DFT results

A neutral Ga interstitial in Cu2ScGaO4 (P-3m1) (32-atom cell, from the pure elements) was studied in r²SCAN, where its formation enthalpy equals 2.64 eV.
Neutral $\mathrm{F_{i}}$ in Hf1 O3 Zn1 (#155) (40 atoms per supercell, pure elements as reference) was studied in GGA-PBEsol, where its formation enthalpy equals -0.17 eV.
Neutral $\mathrm{C_{N}}$ in C1 Hf1 N1 Ti1 (#160) (28 atoms per supercell, pure elements as reference) was studied in GGA-PBE, where its formation enthalpy equals 1.65 eV.
Neutral $\mathrm{V_{Cu}}$ in θ-Al$_2$Cu (#140) (Al-rich case, periodic cell with 24 atoms) was studied in GGA-PBE, where its formation enthalpy equals 0.56 eV.
Within MS2, neutral $\mathrm{V_{Se}}$ in Cu1 In1 S1 Se1 (#25) (32 atoms per supercell, pure elements as reference) (remark: doubtful: it includes the strain energy of another functional's geometry) is found to have a formation enthalpy of 1.72 eV.
Within GGA-PBEsol, neutral $\mathrm{C_{Si}}$ in 2H-carborundum (#186) (C-rich case, periodic cell with 36 atoms) (remark: doubtful: it includes the strain energy of another functional's geometry) is found to have a formation enthalpy of 2.98 eV.
Neutral $\mathrm{Cu_{i}}$ in Cd1 Hg1 Se1 Te1 (#25) (32 atoms per supercell, pure elements as reference) was studied in GGA-PBEsol (remark: doubtful: it includes the strain energy of another functional's geometry), where its formation enthalpy equals 1.04 eV.
A neutral Al vacancy in Lu2FeAl3 (R-3m) (24-atom cell, from the pure elements) was studied in GGA-PBE, where its formation enthalpy equals 2.22 eV.
A neutral Sn interstitial in NbSnS4 (P3m1) (24-atom cell, from the pure elements) was studied in r2SCAN+rVV10 (remark: doubtful: it includes the strain energy of another functional's geometry), where its formation enthalpy equals 0.66 eV.
A neutral S vacancy (site 3 of 6) in TaWMoS6 (Cm) (27-atom cell, from the pure elements) was studied in rev-vdW-DF2, where its formation enthalpy equals 3.32 eV.
Within GGA-PBEsol, neutral $\mathrm{Ge_{Sn}}$ in Ge2 Si1 Sn1 (#115) (32 atoms per supercell, pure elements as reference) is found to have a formation enthalpy of -0.13 eV.
Within PBE+D4, neutral $\mathrm{V_{N}}$ in calcium nitride bromide (#166) (28-atom supercell, +2.25% in-plane biaxial strain, (0001)-oriented in the ordered crystal's frame, pure-element reservoirs) (remark: doubtful: it includes the strain energy of another functional's geometry) is found to have a formation enthalpy of 3.84 eV.